Computed values

crystal; case; method; remark; Ru–H bond length [angstrom]; d_min(Ru–Ru) [angstrom]; largest bonded Ru–Ru distance [angstrom]; surface–adsorbate Ru–C bond length [angstrom]
clean Ru(0001) surface; "surface Ru atom (bonded to H and 9 Ru, and to C of the adsorbate; level with the adsorbate-free surface's top heavy atom) beside reacted thiophene (rearranged), coverage = 0.99/nm2"; r2SCAN+rVV10; other products may be lower; 1.93; 2.58; 2.78; 2.16